DFT results

When BaMn2Bi2 (I4/mmm) (at 1 GPa) is calculated with MACE-MPA-0 (machine-learned potential), the V/N is 27 A^3/atom. When HfPtS3Se (Cm) is calculated with LDA, the computed lowest direct bandgap is 1.018 eV. When Ti2SnN (P6_3/mmc) is calculated with r²SCAN, the a-axis lattice constant is 3.156 Å, the c-axis lattice parameter is 13.41 Å, the calculated density is 6.558 g cm⁻³ and the average nearest-neighbor distance is 2.312 Å. When molybdenum(IV) selenide (Pnnm) is calculated with MS0, the V/N is 19 A^3/atom.